Q: What does RPBE give for Ag at the bcc Mo Σ11 (113)[1-10] symmetric tilt boundary (one solute per 0.99 nm² of boundary area) (remark: the same calculation in r2SCAN missed its lab check)?
A: The solute segregation energy to the lowest-energy site from a substitutional site in bulk Mo (negative if bound) is -1.40 eV.